DFT results

Formula & System & Method & Remark & Result \\
\hline
low-density amorphous InGaZnO$_{4}$ (5.53 g/cm³) & Zn atom (bonded to 4 O at 1.95 to 2.01 Å), defect-free, quenched sample 6 & r2SCAN meta-GGA & such values missed their lab check; a learned potential made the glass & QCC C_Q for Zn-67 14.4 MHz; asymmetry parameter η of the electric field gradient tensor 0.08 \\
amorphous In-Zn oxide (In:Zn = 1:3) & Zn atom (bonded to 4 O; 3.59 Å from the defect) at an O vacancy holding one H (charge -1; as H on metal; the missing O was bonded to 1 In and 3 Zn; nearest metals Zn at 1.5 Å, Zn at 1.8 Å, In at 2.0 Å, Zn at 2.5 Å and Zn at 3.1 Å) & r2SCAN meta-GGA & such values missed their lab check; a learned potential made the glass; it may ionize in a larger cell; metals trap two of the electrons, and in HSE06 such forms are almost never as stable as charge +1 & QCC C_Q for Zn-67 24.3 MHz; asymmetry parameter η of the electric field gradient tensor 0.70 \\
amorphous In-Ga-Zn oxide (In:Ga:Zn = 1:1:2) & Zn atom (bonded to 3 O and 1 H; to 4 O without the defect; 1.82 Å from the defect) at an O vacancy holding one H (charge +1; as H on metal; the missing O was bonded to 1 In, 1 Ga and 2 Zn; nearest metals In at 2.0 Å, Zn at 2.3 Å, Zn at 2.4 Å, Ga at 2.7 Å and Zn at 3.5 Å) & HSE06 on r2SCAN geometries & such values missed their lab check; a learned potential made the glass; includes a lasting rearrangement of the glass & QCC C_Q for Zn-67 -31.1 MHz \\